{"formula": "ordered Zr0.25Ti1.75C", "sg": "Pm, no. 6", "case": "neutral V_C (site 2 of 3), cell size N_atoms = 36", "xc": "LDA", "density of states within about 0.4 eV of the Fermi energy [states/eV per atom]": 0.742}